DFT results

Task: estimate the r2SCAN shifted to the HSE06 gap result for orthorhombic YCuMgSe$_3$ (Cmcm).
Answer: calculated absorption edge offset above E$_g$ 0.32 eV, optical absorption edge at 10 μm⁻¹ (direct transitions only) 3.05 eV, direct absorption coefficient at 589 nm 0.77 per μm and ideal solar cell efficiency for a 0.5 μm thick absorber with direct absorption only 17.6 %

Task: estimate the DFT-r2SCAN result for triclinic MgAu$_3$Ge (P-1).
Answer: electric field gradient (EFG) V$_{zz}$ at magnesium nuclei 0.36 ×10²¹ V/m², Mg-site field-gradient asymmetry parameter 0.97, absolute value of eQV_zz/h at the magnesium nucleus 1.75 MHz, frequency of the uppermost Mg NQR line 0.466 MHz, electric field gradient (EFG) V$_{zz}$ at germanium nuclei -7.77 ×10²¹ V/m² and Ge-site field-gradient asymmetry parameter 0.20

Q: What does r2SCAN+rVV10 give for Sb-121 Moessbauer spectrometry of monoclinic TlSbBr$_4$ (C2/c)?
A: The isomer shift at Sb nuclei (InSb standard) is -6.61 mm/s, the eQV_zz(Sb) is 6.87 mm/s, the electric field gradient (EFG) V$_{zz}$ at antimony nuclei is -15.7 ×10²¹ V/m² and the Sb-site field-gradient asymmetry parameter is 0.24.

Task: estimate the r2SCAN+rVV10 result for rhombohedral LuOCl (R-3m).
Answer: mean Bader effective charge Q$_B$ of Lu 2.16 e, mean Bader effective charge Q$_B$ of O -1.42 e and mean Bader effective charge Q$_B$ of Cl -0.74 e

Task: estimate the DFT-r2SCAN result for monoclinic Ni$_2$In$_9$ (P2/m).
Answer: Re(ε) at 633 nm -21 and imaginary relative permittivity (2nk) at 633 nm 25

Task: estimate the DFT-r2SCAN result for tetragonal Ba$_2$Pd$_3$CuGe$_4$ (P-4m2).
Answer: DOS at the Fermi level 0.53 per eV per atom

Task: estimate the DFT-HSE06 result for hexagonal SrLa$_4$Si$_3$O$_{13}$ (P6$_3$).
Answer: calculated energy band gap 6.47 eV

Task: estimate the DFT-r2SCAN result for rhombohedral Sc$_3$Ir$_4$Zn (R-3m) (remark: metallic, and in good metals electrons carry most of the heat).
Answer: B/G ratio 2.38, longitudinal elastic wave velocity (v$_l$) 4.78 km s⁻¹, speed of sound (transverse waves) 2.48 km s⁻¹, Debye sound velocity v$_D$ 2.77 km s⁻¹, θ$_D$ 329 K and κ$_{min}$ 0.86 W/(m·K)

Task: estimate the r2SCAN+rVV10 result for orthorhombic Rb$_2$LiBaBr$_5$ (Cmc2$_1$).
Answer: electric field gradient (EFG) V$_{zz}$ at lithium nuclei 0.086 ×10²¹ V/m², Li-site field-gradient asymmetry parameter 0.36, absolute value of eQV_zz/h at the lithium nucleus 0.083 MHz, frequency of the uppermost Li NQR line 0.043 MHz, electric field gradient (EFG) V$_{zz}$ at barium nuclei 6.19 ×10²¹ V/m² and Ba-site field-gradient asymmetry parameter 0.93

Task: estimate the DFT-r2SCAN result for rhombohedral Li$_2$AgBiCl$_6$ (R3).
Answer: E(VB) − E(VB−1) 0.12 eV

Q: What does DFT-r2SCAN give for rhombohedral SrPd$_2$Au (R-3m)?
A: The width of the hyperbolic region is 0.00 eV and the interband ε$_2$ averaged over 800–2500 nm is 28.

Q: What does DFT-r2SCAN give for monoclinic La$_3$Fe$_2$Si$_4$ (C2/m)?
A: The number of electrons in occupied 3p states per Si atom is 2.9 and the occupied Si 3p band centre relative to E$_F$ is -2.65 eV.

Q: What does DFT-HSE06 give for RbTlUBr6 (P-31c)?
A: The size of the largest magnetic moment inside any uranium atomic sphere is 1.95 μB.

Task: estimate the r2SCAN+rVV10 shifted to the HSE06 gap result for triclinic C$_{20}$H$_{18}$CdN$_8$O$_{10}$ (P-1).
Answer: index of refraction at 40° to the b-axis for a wavelength of 589 nm 1.50, refractive index at 589 nm at 31° to the c axis 1.92 and refractive index at 589 nm for light polarized at 29° to a 2.37

Q: What does DFT-r2SCAN give for monoclinic SrPt$_2$InSn (P2$_1$/m)?
A: The volume-specific absorption cross-section σ$_{abs}$/V of a small sphere in H₂O (400–700 nm) is 28 μm²/μm³ and the volume-specific absorption cross-section σ$_{abs}$/V of a small sphere in H₂O (700–1350 nm) is 4.8 μm²/μm³.

Task: estimate the DFT-r2SCAN result for tetragonal LaY$_2$SnC (P4/mmm).
Answer: lightness (L*) 70, CIELAB a* -2, CIELAB b* 1 and CIELAB chroma 2